{"compound": "CO adsorbed on InP(100)-(2×2), ending in P dimers with one H each", "system": "coverage 0.72 per nm², intact", "method": "r²SCAN+rVV10", "remark": "at best metastable, as a reacted form is lower in r2SCAN+rVV10; a bond of the surface opens", "surface deformation energy [eV]": 2.86, "adsorbate deformation energy [eV]": 0.07, "interaction energy of the strained adsorbate and surface in the distortion/interaction analysis [eV]": -3.17, "nonlocal correlation contribution to the adsorption energy (dispersion) [eV]": -0.13, "ΔE_ZPE on adsorption [eV]": 0.09, "highest harmonic wavenumber of the adsorbate [1/cm]": 1990}